Computed values

Calculations on SrMg$_2$Pd (R3m, #160) with DFT (r2SCAN) yield an in-plane ρλ product of 11.83 10⁻¹⁶ Ω m² and a ρλ along the c-axis of 18.06 10⁻¹⁶ Ω m². With DFT (r2SCAN), we obtain for TiNbP$_2$ (R3m, #160) (on the lattice of ScNbP2) an in-plane ρλ product of 15.00 10⁻¹⁶ Ω m² and a ρλ along the c-axis of 11.23 10⁻¹⁶ Ω m². With DFT (PBEsol), we obtain for AgCuAl2 (I4/mmm) an in-plane ρλ product of 7.824 10⁻¹⁶ Ω m² and a ρλ along the c-axis of 8.002 10⁻¹⁶ Ω m². Calculations on PtPdAgGa (P4mm) (on the lattice of PtPdAgAl) with DFT (r2SCAN) yield an in-plane ρλ product of 12.96 10⁻¹⁶ Ω m² and a ρλ along the c-axis of 9.547 10⁻¹⁶ Ω m². Calculations on CuNiP (P4/nmm) with DFT (PBEsol) yield an in-plane ρλ product of 7.123 10⁻¹⁶ Ω m², a ρλ along the c-axis of 8.950 10⁻¹⁶ Ω m² and a Poisson's ratio (Voigt–Reuss–Hill average) of 0.428. With DFT (PBEsol), we obtain for CaLaS$_2$ (R-3m, #166) (on the lattice of CaYS2) an in-plane ρλ product of 16.10 10⁻¹⁶ Ω m² and a ρλ along the c-axis of 19.23 10⁻¹⁶ Ω m². Calculations on Ti$_2$ZrMo$_2$ (R-3m, #166) with DFT (PBEsol) yield an in-plane ρλ product of 10.66 10⁻¹⁶ Ω m², a ρλ along the c-axis of 6.451 10⁻¹⁶ Ω m², a Poisson's ratio (Voigt–Reuss–Hill average) of 0.347, an isotropic aggregate V$_P$ of 5.456 km s⁻¹, an aggregate shear-wave velocity V$_S$ of 2.639 km s⁻¹ and a Debye temperature from elastic wave velocities of 344.5 K. Calculations on TaPdCu (P-6m2, #187) (on the lattice of TaNiCu) with DFT (r2SCAN) yield an in-plane ρλ product of 8.821 10⁻¹⁶ Ω m² and a ρλ along the c-axis of 5.729 10⁻¹⁶ Ω m². With DFT (PBEsol), we obtain for MgIrNi$_2$C (P4/mmm, #123) an in-plane ρλ product of 15.88 10⁻¹⁶ Ω m², a ρλ along the c-axis of 9.255 10⁻¹⁶ Ω m², a Poisson's ratio (Voigt–Reuss–Hill average) of 0.318, an isotropic aggregate V$_P$ of 5.806 km s⁻¹, an aggregate shear-wave velocity V$_S$ of 3.001 km s⁻¹ and a Debye temperature from elastic wave velocities of 441.2 K. Calculations on Y$_2$ScCu (P4mm, #99) with DFT (r2SCAN) yield an in-plane ρλ product of 10.00 10⁻¹⁶ Ω m² and a ρλ along the c-axis of 25.86 10⁻¹⁶ Ω m². Calculations on IrCu (R-3m) with BEEF-vdW yield an in-plane ρλ product of 5.233 10⁻¹⁶ Ω m² and a ρλ along the c-axis of 6.914 10⁻¹⁶ Ω m². Calculations on VPdS$_2$ (P-6m2, #187) with DFT (r2SCAN) yield an in-plane ρλ product of 15.37 10⁻¹⁶ Ω m² and a ρλ along the c-axis of 21.78 10⁻¹⁶ Ω m². With DFT (PBEsol), we obtain for SrPt2ZnAl (I-4m2) an in-plane ρλ product of 11.90 10⁻¹⁶ Ω m², a ρλ along the c-axis of 14.33 10⁻¹⁶ Ω m², a Poisson's ratio (Voigt–Reuss–Hill average) of 0.384, an isotropic aggregate V$_P$ of 3.736 km s⁻¹, an aggregate shear-wave velocity V$_S$ of 1.621 km s⁻¹ and a Debye temperature from elastic wave velocities of 203.1 K. With DFT (PBEsol), we obtain for BaAl$_2$AgSi (I4mm, #107) an in-plane ρλ product of 18.75 10⁻¹⁶ Ω m², a ρλ along the c-axis of 113.9 10⁻¹⁶ Ω m², a Poisson's ratio (Voigt–Reuss–Hill average) of 0.252, an isotropic aggregate V$_P$ of 4.878 km s⁻¹, an aggregate shear-wave velocity V$_S$ of 2.808 km s⁻¹ and a Debye temperature from elastic wave velocities of 334.0 K. With DFT (r2SCAN), we obtain for Cu$_2$STe (P-4m2, #115) an in-plane ρλ product of 10.89 10⁻¹⁶ Ω m² and a ρλ along the c-axis of 25.09 10⁻¹⁶ Ω m². Calculations on Ti$_2$PtRe (P4/mmm, #123) with DFT (r2SCAN) yield an in-plane ρλ product of 13.33 10⁻¹⁶ Ω m² and a ρλ along the c-axis of 9.216 10⁻¹⁶ Ω m². Calculations on TaGe (I4$_1$/amd, #141) with DFT (PBEsol) yield an in-plane ρλ product of 8.038 10⁻¹⁶ Ω m² and a ρλ along the c-axis of 8.774 10⁻¹⁶ Ω m². Calculations on ZrNi$_2$Cu (I-4m2, #119) with DFT (r2SCAN) yield an in-plane ρλ product of 12.27 10⁻¹⁶ Ω m² and a ρλ along the c-axis of 32.67 10⁻¹⁶ Ω m². With DFT (PBEsol), we obtain for Mg$_2$Rh (I4/mcm, #140) an in-plane ρλ product of 10.14 10⁻¹⁶ Ω m², a ρλ along the c-axis of 17.18 10⁻¹⁶ Ω m², a Poisson's ratio (Voigt–Reuss–Hill average) of 0.282, an isotropic aggregate V$_P$ of 4.950 km s⁻¹, an aggregate shear-wave velocity V$_S$ of 2.729 km s⁻¹ and a Debye temperature from elastic wave velocities of 343.9 K. With DFT (PBEsol), we obtain for V2PdN (R-3m) an in-plane ρλ product of 5.905 10⁻¹⁶ Ω m², a Poisson's ratio (Voigt–Reuss–Hill average) of 0.311, an isotropic aggregate V$_P$ of 6.775 km s⁻¹, an aggregate shear-wave velocity V$_S$ of 3.547 km s⁻¹ and a Debye temperature from elastic wave velocities of 525.1 K. Calculations on LuTiN2 (R-3m) (on the lattice of YTiN2) with DFT (PBEsol) yield an in-plane ρλ product of 10.99 10⁻¹⁶ Ω m² and a ρλ along the c-axis of 9.861 10⁻¹⁶ Ω m². With DFT (PBEsol), we obtain for YPd$_2$Al$_3$ (P6/mmm, #191) an in-plane ρλ product of 12.81 10⁻¹⁶ Ω m², a ρλ along the c-axis of 12.59 10⁻¹⁶ Ω m², a Poisson's ratio (Voigt–Reuss–Hill average) of 0.259, an isotropic aggregate V$_P$ of 5.952 km s⁻¹, an aggregate shear-wave velocity V$_S$ of 3.393 km s⁻¹ and a Debye temperature from elastic wave velocities of 434.9 K. Calculations on AgPt$_2$Ga (I4/mmm, #139) (on the lattice of MgPt2Ga) with DFT (r2SCAN) yield an in-plane ρλ product of 13.12 10⁻¹⁶ Ω m² and a ρλ along the c-axis of 7.975 10⁻¹⁶ Ω m². With DFT (r2SCAN), we obtain for TiIr2In (P4/mmm) (on the lattice of ScIr2In) an in-plane ρλ product of 85.02 10⁻¹⁶ Ω m² and a ρλ along the c-axis of 6.181 10⁻¹⁶ Ω m². Calculations on RhCu$_2$In (I-4m2, #119) with DFT (r2SCAN) yield an in-plane ρλ product of 14.11 10⁻¹⁶ Ω m² and a ρλ along the c-axis of 6.872 10⁻¹⁶ Ω m². With DFT (r2SCAN), we obtain for ScHfZnIn (P4mm, #99) an in-plane ρλ product of 16.23 10⁻¹⁶ Ω m² and a ρλ along the c-axis of 38.93 10⁻¹⁶ Ω m². Calculations on HfV$_2$CN$_2$ (I4mm, #107) with DFT (PBEsol) yield an in-plane ρλ product of 5.277 10⁻¹⁶ Ω m², a ρλ along the c-axis of 54.86 10⁻¹⁶ Ω m², a Poisson's ratio (Voigt–Reuss–Hill average) of 0.251, an isotropic aggregate V$_P$ of 7.500 km s⁻¹, an aggregate shear-wave velocity V$_S$ of 4.324 km s⁻¹ and a Debye temperature from elastic wave velocities of 668.2 K. With DFT (PBEsol), we obtain for HfTi$_2$InB (P4/mmm, #123) an in-plane ρλ product of 15.66 10⁻¹⁶ Ω m², a ρλ along the c-axis of 14.72 10⁻¹⁶ Ω m², a Poisson's ratio (Voigt–Reuss–Hill average) of 0.210, an isotropic aggregate V$_P$ of 5.755 km s⁻¹, an aggregate shear-wave velocity V$_S$ of 3.485 km s⁻¹ and a Debye temperature from elastic wave velocities of 447.6 K. With DFT (r2SCAN), we obtain for Hf2C (R-3m) an in-plane ρλ product of 11.54 10⁻¹⁶ Ω m² and a ρλ along the c-axis of 13.88 10⁻¹⁶ Ω m². With DFT (r2SCAN), we obtain for RuCu (I4$_1$/amd, #141) an in-plane ρλ product of 6.359 10⁻¹⁶ Ω m² and a ρλ along the c-axis of 7.463 10⁻¹⁶ Ω m². With DFT (PBEsol), we obtain for Ta3VN2 (P3m1) an in-plane ρλ product of 10.56 10⁻¹⁶ Ω m², a ρλ along the c-axis of 11.04 10⁻¹⁶ Ω m², a Poisson's ratio (Voigt–Reuss–Hill average) of 0.294, an isotropic aggregate V$_P$ of 5.732 km s⁻¹, an aggregate shear-wave velocity V$_S$ of 3.096 km s⁻¹ and a Debye temperature from elastic wave velocities of 443.0 K. With DFT (PBEsol), we obtain for VS (P-6m2, #187) an in-plane ρλ product of 11.12 10⁻¹⁶ Ω m² and a ρλ along the c-axis of 6.615 10⁻¹⁶ Ω m².